DFT results

Calculations on Mo(CO)6 adsorbed on m-HfO2(-111) with surface hydroxyls present as bridging OH (2.3 nm⁻²) and terminal OH (2.3 nm⁻²) (surface cell area 1.31 nm²) with HSE06-D3(BJ)//r²SCAN+rVV10 (remark: not checked against measurements) yield a molecular adsorption energy (negative if bound) of -0.98 eV.

Calculations on the reaction B2H6 → B2H5* + H* (with further changes of bonds) on H-passivated Ge(100)-2×1 with each dimer atom bonded to one H (surface cell area 1.28 nm²) with rev-vdW-DF2//r²SCAN+rVV10 (remark: not checked against measurements; other bonds change too) yield a reaction energy (from the separated reactants to the adsorbed products) of 1.38 eV.

Calculations on the reaction Ru(acac)2(CO)2 → RuC12H14O6* (in which its C bonds to the surface's O; Ru(acac)2(CO)2 = bis(acetylacetonato)dicarbonylruthenium) on hydroxylated monoclinic ZrO2(-111), with 4.5 bridging OH per nm² (1.33 nm² cell) with ωB97M-V//r²SCAN+rVV10 (remark: not checked against measurements) yield a reaction energy (from the separated reactants to the adsorbed products) of -1.93 eV.

Calculations on the reaction Si-H* + MoOCl4 → Si-(MoOCl4·H)* on Si0.5Ge0.5(100)(2×1) at 1 ML H coverage (one H on each dimer atom) (surface cell area 1.22 nm²) with r²SCAN+rVV10 (remark: one random arrangement of the alloy) yield a length of the new H-Mo bond in the product of 1.66 Å and a length of the new O-Si bond in the product of 1.67 Å.

Calculations on MoO2Cl2 adsorbed on a full inhibitor layer of aniline (bound by aniline → C6H6N* + ½ H2; 3.0 per nm²) on pristine Rh(111) (surface cell area 0.99 nm²) with optB88-vdW//r²SCAN+rVV10 (remark: not checked against measurements; its electronic state is in doubt; r2SCAN+rVV10's magnetism here may be an artefact) yield a molecular adsorption energy (negative if bound) of -1.07 eV.

Calculations on the reaction Hf(NEtMe)4 → C12H31HfN4* + H* (by C-H scission; Hf(NEtMe)4 = tetrakis(ethylmethylamido)hafnium) on disordered RuO2 layer on Ru(0001), with 3.8 OH per nm² (a model of ruthenium's native oxide) (1.57 nm² cell) with r²SCAN+rVV10 (remark: this method missed its lab check on barriers; a structure isn't fully relaxed; one patch of a glass that a learned potential made) yield a transition-state energy (relative to the separated reactants) of -2.88 eV.

With transition-state theory on rev-vdW-DF2//r²SCAN+rVV10, we obtain for HfCl4 adsorbed on a full inhibitor layer of butanal (bound by butanal → C4H7O* + ½ H2; 5.4 per nm²) on pristine Pt(111) (1.67 nm² surface unit cell, gas-phase pressure of 10 Pa) (remark: not checked against measurements; the adsorbed precursor has a lower state, perhaps behind a barrier; the reference layer relaxed to a lower form; with estimated vibrations) a log10 of the equilibrium fractional coverage by the intact molecule, ignoring reactions (250 °C) of -10.3.

Calculations on tricarbonyl(trimethylenemethane)ruthenium adsorbed on a full inhibitor layer of CF3C2H4SH (bound by CF3C2H4SH → C3H4SF3* + ½ H2; 5.6 per nm²) on bare TiN(100) (1.78 nm² cell) with r²SCAN+rVV10 yield a shortest distance from the molecule's H to an inhibitor's F of 2.62 Å, a height of the precursor's Ru above the undisturbed layer's top heavy atom of 4.4 Å and a net Bader charge of the adsorbed molecule of 0.02 e.

With transition-state theory on r²SCAN+rVV10, we obtain for MoCl5 adsorbed on a full inhibitor layer of butylphosphonic acid (bound by BuPO3H2 → PC4H10O3* + ½ H2; 5.2 per nm²) on distorted bare cubic TaN(100) surface (1.54 nm² surface unit cell, gas-phase pressure of 10 Pa) (remark: not checked against measurements; each molecule is taken to wait as the bound ion; its electronic state is in doubt; the adsorbed precursor is ionized, so this holds only at about one per cell; the ideal slab's distortion is peculiar to this cell; with estimated vibrations) a log10 of the equilibrium fractional coverage by the intact molecule, ignoring reactions (400 °C) of 0.0.

With r²SCAN+rVV10, we obtain for H2O adsorbed on a full inhibitor layer of 3-hexyne (bound by hexyne + H* → C6H11*; 2.8 per nm²) on native oxide of Co metal (wurtzite CoO(0001) model, 5.7 bridging OH groups per nm²) (surface cell area 1.40 nm²) (remark: this method missed its lab check on layers' densities and losses; includes a rearrangement of the surface) a molecular adsorption energy (negative if bound) of -0.92 eV.

With rev-vdW-DF2//r²SCAN+rVV10, we obtain for the reaction C2H5O* + H2O → EtOH + OH* at a full inhibitor layer of ethanol (bound by EtOH + OH* → C2H5O* + H2O; 3.4 per nm²) on a-MoO3 surface (4.1 OH nm⁻²) representing the native oxide of molybdenum (surface cell area 1.46 nm²) (remark: r2SCAN+rVV10 missed its lab check on layers' densities and losses; one patch of a glass that a learned potential made) an activation barrier (from the adsorbed state) of 0.68 eV, a transition-state energy (relative to the separated reactants) of 0.33 eV and a reaction energy (from the separated reactants to the separated products) of 0.11 eV.

Calculations on the reaction C5H7O2* + H2O → Hacac + OH* at a full inhibitor layer of acetylacetone (enol) (bound by Hacac + OH* → C5H7O2* + H2O; 3.6 per nm²) on a-Al2O3 with a surface OH coverage of 7.2 per nm² (surface cell area 1.11 nm²) with r²SCAN+rVV10 (remark: one patch of a glass that a learned potential made; the slab has a lower form) yield a length of the new O-Al bond in the product of 1.87 Å.

With transition-state theory on rev-vdW-DF2//r²SCAN+rVV10, we obtain for the reaction C8H17S* → C8H17* + S* at a full inhibitor layer of 1-octanethiol (bound by OctSH → C8H17S* + ½ H2; 6.1 per nm²) on pristine W(110) (surface cell area 1.48 nm²) (remark: r2SCAN+rVV10 missed its lab check on layers' densities and losses; the products may lie far above their lowest places; with estimated vibrations) a log10 of the reverse rate constant in s⁻¹ (250 °C) of 9.5.

Calculations on the reaction O-H* + Ru(EtCp)(dmpd) → O-Ru(dmpd)* + EtCpH (Ru(EtCp)(dmpd) = (2,4-dimethylpentadienyl)(ethylcyclopentadienyl)ruthenium) on model native oxide of Cu: Cu2O(100), bridging OH coverage 5.6 per nm² (1.43 nm² surface unit cell, gas-phase pressure of 10 Pa) with transition-state theory on optB88-vdW//r²SCAN+rVV10 (remark: r2SCAN+rVV10 missed its lab check on sticking probabilities; a higher saddle may lie on the way; crowded by its periodic images) yield a log10 of the rate constant of the reaction from the adsorbed state in s⁻¹ (250 °C) of -4.3.

Calculations on the reaction Ru(tmm)(CO)3 → Ru(tmm)(CO)2* + CO (Ru(tmm)(CO)3 = tricarbonyl(trimethylenemethane)ruthenium) at a full inhibitor layer of phenol (bound by phenol → C6H5O* + H*; 1.7 per nm²) on a-Si3N4 with 4.3 NH2/nm² and 4.3 NH/nm² (surface cell area 1.16 nm²) with HSE06-D3(BJ)//r²SCAN+rVV10 (remark: not checked against measurements; its edge-sharing tetrahedra may be unusually reactive; one patch of a glass that a learned potential made; the slab has a lower form) yield a reaction energy (from the separated reactants to the adsorbed products) of 0.23 eV and a reaction energy (from the separated reactants to the separated products) of 0.35 eV.

Calculations on tetrakis(dimethylamido)hafnium adsorbed on a full inhibitor layer of octylphosphonic acid (bound by OctPO3H2 → PC8H18O3* + ½ H2; 5.7 per nm²), less one molecule per cell, on bare Ru(0001) (1.57 nm² cell, gas at 10 Pa) with transition-state theory on rev-vdW-DF2//r²SCAN+rVV10 (remark: not checked against measurements; the reference layer relaxed to a lower form; with estimated vibrations) yield a log10 of the equilibrium fractional coverage by the intact molecule, ignoring reactions (250 °C) of -10.1.

Calculations on the reaction MoH(C5H5)2* + H2 → MoH2(C5H5)2* + H* (with that H on an atom that held the fragment, and then MoC10H12 leaves to the gas) on amorphous Ta2O5 (4.7 OH per nm²) after chemisorption of molybdenocene dihydride (MoCp2H2) as O-MoH(C5H5)2* at O-H* sites with release of H2 (surface cell area 1.27 nm²) with optB88-vdW//r²SCAN+rVV10 (remark: not checked against measurements; one patch of a glass that a learned potential made; the precursor's own reaction is doubtful; the slab has a lower form) yield a reaction energy (from the separated reactants to the adsorbed products) of -0.16 eV, a reaction energy (from the separated reactants to the separated products) of 1.29 eV and a desorption energy of the gaseous product of 1.45 eV.

Calculations on the reaction RuO4 → RuO4* (between the inhibitors) at a full inhibitor layer of octylphosphonic acid (bound by OctPO3H2 → PC8H18O3* + ½ H2; 5.4 per nm²), less one molecule per cell, on bare Cu(111) (1.48 nm² cell, gas at 10 Pa) with transition-state theory on optB88-vdW//r²SCAN+rVV10 (remark: not checked against measurements; from a constrained structure, not a true saddle; the inhibitors move aside, over an unknown barrier; the reference layer relaxed to a lower form; the top may be a constrained point on the way into the layer; with estimated vibrations) yield a log10 of the rate constant of the reaction from the adsorbed state in s⁻¹ (250 °C) of 7.5.

With r²SCAN+rVV10, we obtain for the reaction RuO4 → RuO4* (with its Ru=O added across a bond of the surface's Si, which opens) on α-cristobalite SiO2(101) with 4.9 OCH3 per nm² (1.63 nm² cell) (remark: the product is barely a minimum) a length of the new Ru-O bond in the product of 1.99 Å and a length of the new O-Si bond in the product of 1.67 Å.

Calculations on RuO4 adsorbed on rutile SnO2(110), hydroxylated (terminal OH: 4.7 nm⁻², bridging OH: 4.7 nm⁻²) (surface cell area 1.29 nm²) with transition-state theory on optB88-vdW//r²SCAN+rVV10 (remark: not checked against measurements; sensitive to the slab's thickness) yield a Arrhenius activation energy of molecular desorption (250 °C) of 0.38 eV, a log10 of the rate constant of molecular desorption in s⁻¹ (150 °C) of 10.8, a log10 of the rate constant of molecular desorption in s⁻¹ (250 °C) of 11.7, a log10 of the rate constant of molecular desorption in s⁻¹ (350 °C) of 12.3 and a log10 of the rate constant of molecular desorption in s⁻¹ (450 °C) of 12.6.

Calculations on the reaction Ru(tmm)(CO)3 → RuC7H6O3* (in which the surface's O-H bond parts; Ru(tmm)(CO)3 = tricarbonyl(trimethylenemethane)ruthenium) at a full inhibitor layer of butanethiol (bound by BuSH + OH* → C4H9S* + H2O; 5.8 per nm²), less one molecule per cell, on hydroxylated hexagonal La2O3(0001) (10.0 OH/nm²) (1.20 nm² surface unit cell, gas-phase pressure of 10 Pa) with transition-state theory on r²SCAN+rVV10 (remark: not checked against measurements; a higher saddle may lie on the way; an unconfirmed saddle; the slab has a lower form; the surface has many forms, and lower ones may exist; with estimated vibrations) yield a Arrhenius activation energy of the reaction from the adsorbed state (250 °C) of 2.29 eV, a log10 of the prefactor of the reaction from the adsorbed state in s⁻¹ (250 °C) of 12.3, a log10 of the rate constant of the reaction from the adsorbed state in s⁻¹ (250 °C) of -9.8 and a log10 of the forward rate per site in s⁻¹, ignoring the reverse reaction (250 °C) of -18.2.

With transition-state theory on rev-vdW-DF2//r²SCAN+rVV10, we obtain for the reaction [C6H5N]H* + Hf(NMe2)4 → [C6H5N]Hf(NMe2)3* + HNMe2 (Hf(NMe2)4 = tetrakis(dimethylamido)hafnium) at a full inhibitor layer of aniline (bound by aniline → C6H6N* + ½ H2; 3.9 per nm²), less one molecule per cell, on Mo(110), with half a layer of O in threefold hollows (2×1) (1.82 nm² cell, gas at 10 Pa) (remark: not checked against measurements; from a constrained structure, not a true saddle; with estimated vibrations) a log10 of the net rate per site in s⁻¹, ignoring competing reactions (150 °C) of -21.1, a log10 of the net rate per site in s⁻¹, ignoring competing reactions (250 °C) of -18.5 and a log10 of the net rate per site in s⁻¹, ignoring competing reactions (350 °C) of -16.7.

Calculations on the reaction O-H* + Ru(EtCp)2 → O-Ru(EtCp)* + EtCpH (Ru(EtCp)2 = bis(ethylcyclopentadienyl)ruthenium) on hydroxylated (0001) surface of wurtzite ZnO with 5.6 bridging OH groups per nm² (1.08 nm² surface unit cell, gas-phase pressure of 10 Pa) with transition-state theory on HSE06-D3(BJ)//r²SCAN+rVV10 (remark: r2SCAN+rVV10 missed its lab check on sticking probabilities; a higher saddle may lie on the way; the polar slab has an unscreened field) yield a log10 of the net rate per site in s⁻¹, ignoring competing reactions (150 °C) of -13.2, a log10 of the net rate per site in s⁻¹, ignoring competing reactions (250 °C) of -10.2, a log10 of the net rate per site in s⁻¹, ignoring competing reactions (350 °C) of -8.7 and a log10 of the net rate per site in s⁻¹, ignoring competing reactions (450 °C) of -7.6.

Calculations on the reaction Hf(NEtMe)4 → HfC9H24N3* + C3H8N* (Hf(NEtMe)4 = tetrakis(ethylmethylamido)hafnium) on bare NiSi(010) slab cut from the Pnma cell with b as its shortest edge (2.26 nm² surface unit cell, gas-phase pressure of 10 Pa) with transition-state theory on optB88-vdW//r²SCAN+rVV10 (remark: r2SCAN+rVV10 missed its lab check on sticking probabilities; the slab has a lower form) yield a log10 of the net rate per site in s⁻¹, ignoring competing reactions (150 °C) of 4.1, a log10 of the net rate per site in s⁻¹, ignoring competing reactions (250 °C) of 4.0, a log10 of the net rate per site in s⁻¹, ignoring competing reactions (350 °C) of 2.0 and a log10 of the net rate per site in s⁻¹, ignoring competing reactions (450 °C) of -1.1.